crystal & symmetry & functional & result \\
\hline
orthorhombic Fe14 Ga1 V1 & #65 & r2SCAN & net magnetic moment 2.12 μB/atom \\
orthorhombic Ag1 Ba1 Cu1 S2 & #67 & r2SCAN & electrons per atom (filled shells, Ag 4d) 9.8; band centre from the valence band top (filled shells, Ag 4d) -3.93 eV; electrons per atom (filled shells, Ba 5p) 6.0; band centre from the valence band top (filled shells, Ba 5p) -13.37 eV; electrons per atom (filled shells, Cu 3d) 9.7; band centre from the valence band top (filled shells, Cu 3d) -2.03 eV \\
orthorhombic Au4 Sc2 Zn5 & #69 & r2SCAN & mean Bader basin volume (Sc) 12.4 Å³; mean Bader basin volume (Au) 23.6 Å³; mean Bader basin volume (Zn) 15.3 Å³ \\
Sc3Ag2Zn & P4/mmm & r2SCAN & volume 19.4 Å³/atom \\